DFT results

formula & symmetry & functional & calculated band gap (including any spin-orbit correction) minus the self-trapped electron level depth [eV] \\
\hline
brannerite-type MgO6V2 & C2/m, no. 12 & derived from HSE06, and from the study of self-trapping (r²SCAN, with the carrier's self-interaction removed), with any spin-orbit correction & 3.01 \\